Calculated properties

[r²SCAN+rVV10] MeOH adsorbed on Si0.5Ge0.5(100)-(2×1), with one H on each dimer atom, 0.82 intact molecules per nm² (remark: one random arrangement of the alloy): smallest interatomic distance between non-bonded adsorbate H and surface Ge atoms = 2.80 Å, largest adsorption-induced change in O-H bond length = 0.004 Å, largest adsorption-induced change in C-O bond length = 0.003 Å, largest adsorption-induced change in C-H bond length = -0.001 Å